Sn2PtSe6 (#162), +0.75% (0001) biaxial strain by LDA → total energy per atom referenced to zero strain 0.994 meV per atom, average in-plane stress (tensile positive) 0.900 GPa
ScAlN2 (#59), uniaxially strained by +3% along [100] by SevenNet-l3i5 (machine-learned potential) → volume 10 Å3/atom